LDA+U predicts that monoclinic C4H16Cl4FeN2 in P2_1/c, no. 14 (at a pressure of 1.5 GPa) has a magnetic moment per atom of 0.15 μB per atom. r²SCAN predicts that orthorhombic HMnOCl in Cmc2_1, no. 36 has a magnetic moment per atom of 0.00 μB per atom.